NbNiSi2 (Pmm2) was studied in DFT-PBE (remark: doubtful: it includes the strain energy of another functional's geometry), where its energy of formation equals -0.31 eV per atom.
Within PBE0, CdSn2O5 (Cmcm) (-3% biaxial strain in the (001) plane) is found to have a computed band gap of 2.82 eV.
ZrWMo2S8 (Pmm2) (-2% uniaxial strain along [100]) was studied in PBE+D3(BJ), where its computed band gap equals 0.00 eV.
Within GFN1-xTB (tight binding), Ge2Si (Pmn21) (-3% uniaxial strain along [001]) is found to have a volume of 23.3 Å³ per atom.
SiSn (P63mc) was studied in DFT-PBE, where its energy of formation equals 0.17 eV per atom.
Within DFT-r2SCAN, Mg2ZrSiO6 (R3) (remark: doubtful: it includes the strain energy of another functional's geometry) is found to have an energy of formation of -3.17 eV per atom.
Within DFT (LDA), In2Al2N3P (Pmm2) (+3% uniaxial strain along [100], other dimensions held) is found to have a density of states within about 0.2 eV of the Fermi level of 0.067 states/eV per atom, an energy relative to the unstrained cell of 9.140 meV/atom and a uniaxial stress, positive in tension of 6.753 GPa.
Pb3S2Se (I4/mmm) (+0.8% biaxial strain in the (001) plane) was studied in DFT-PBE, where its volume equals 28.5 Å³ per atom.
Within DFT-PBE, GaAl2N3 (P3m1) is found to have a hole mass (harmonic mean over directions) of 0.719 m_e.
Sr2HfSnO6 (I4/m) was studied in DFT-r2SCAN, where its volume equals 13.5 Å³ per atom.
Within PET-OMat-S (machine-learned potential), Sn5SSe4 (R-3m) is found to have an elastic constant C44 of 39.27 GPa.
Within DFT-PBEsol, AuAgHg2 (Fm-3m) is found to have an energy of formation of 0.00 eV per atom.
Within DFT-PBEsol, TiVCN (P3m1) is found to have a net moment of 0.15 μB per atom.
TiN (+0.5% uniaxial strain along [110]) was studied in DFT-r2SCAN, where its density of states within about 0.2 eV of the Fermi level equals 0.415 states/eV per atom, its mean Fermi velocity equals 7.169 10⁵ m/s, its energy relative to the unstrained cell equals 0.302 meV/atom and its uniaxial stress, positive in tension equals 2.303 GPa.
In experiments on unstrained BP (F-43m), the electronic permittivity is 7.8 (300 K) and the refractive index is 3.34 (at 458 nm, 298 K, Brewster angle). zinc-blende BP (F-43m) (-4.5% biaxial strain in the (111) plane) was studied in DFT-PBE, where its mean electronic relative permittivity equals 9.241, its long-wavelength refractive index (mean over directions) equals 3.040 and its birefringence (extraordinary less ordinary index) equals 0.078.
Sn3Ge5 (Pm) was studied in DFT-r2SCAN, where its shortest distance from Sn to its first shell of neighbours equals 2.608 Å and its longest distance from Sn to its first shell of neighbours equals 2.798 Å.